Calculated properties

compound & symmetry & case & method & ionization potential [eV] \\
\hline
Ba2RuO2Se2 & C2/m & (010) surface, 10.0 Å film & HSE06 & 3.25 \\
MgCdZnTe3(010) surface & Imm2, no. 44 & 6.7 Å thick & HSE06 & 5.83 \\